Computed values

triclinic C15Bi2O15W3 in P-1, triclinic, at 0.5 GPa; rVV10 (remark: doubtful: the cell isn't fully relaxed; without LO-TO splitting); highest zone-center phonon 2044 cm-1
rhombohedral Ba2SrUO6 in R-3, rhombohedral; r²SCAN (remark: without LO-TO splitting); highest zone-center phonon 722 cm-1
orthorhombic Fe3Pt in Immm, orthorhombic; GGA-PBEsol (remark: without LO-TO splitting); highest zone-center phonon 282 cm-1
tetragonal Cs2Ca2AsSb in P4mm, tetragonal; r²SCAN (remark: without LO-TO splitting); highest zone-center phonon 205 cm-1
HfPt6Ge6 in P6/mmm; GGA-PBEsol (remark: without LO-TO splitting); highest zone-center phonon 264 cm-1
rhombohedral Mn2V3GaS8 in R-3m, rhombohedral; GGA-PBEsol (remark: not the ground state; without LO-TO splitting); highest zone-center phonon 359 cm-1
orthorhombic NbNiSi3 in Cmmm, orthorhombic; PET-OMat-S (machine-learned potential) (remark: without LO-TO splitting); highest zone-center phonon 532 cm-1
orthorhombic TaRhCu2 in Pmmn, orthorhombic; SevenNet-l3i5 (machine-learned potential) (remark: without LO-TO splitting); highest zone-center phonon 234 cm-1